Calculated properties

MoPd3 (100) surface (I4/mmm, tetragonal), 3.8 Å slab; GGA-PBEsol; work function: 5.11 eV
Ti3Cu2Ga (101) surface (P4/mmm, tetragonal), 10.8 Å slab; GGA-PBEsol; work function: 4.11 eV
TiMoSi (001) surface (Pnma, orthorhombic), 16.1 Å slab; HISS; work function: 4.40 eV
Zr2WSi2 (P4/mbm), (100) surface, 6.7 Å film; GGA-PBEsol; work function: 3.97 eV
AuBi (Fddd), (001) surface, 11.6 Å film; r²SCAN; work function: 4.53 eV
Ti5ZnGa2 (100) surface (I4/mmm, tetragonal), 4.0 Å slab; HISS; work function: 4.05 eV
MgRh4Se8 (001) surface (F-43m, cubic), 10.4 Å slab; r2SCAN+SOC; work function: 5.60 eV
Cu2SnTe3 (010) surface (Imm2, orthorhombic), 6.4 Å slab; GGA-PBEsol; work function: 4.68 eV
Ti3MoAl2 (11-20) surface (P-3m1, trigonal), 8.9 Å slab; r²SCAN; work function: 4.61 eV
CaGa4 (010) surface (C2/m, monoclinic), 9.1 Å slab; HSE06; work function: 3.97 eV
CaAuInGa (100) surface (C2/m, monoclinic), 5.2 Å slab; HISS; work function: 3.32 eV
Ta4Nb (I4/m), (001) surface, 11.5 Å film; rev-vdW-DF2; work function: 3.92 eV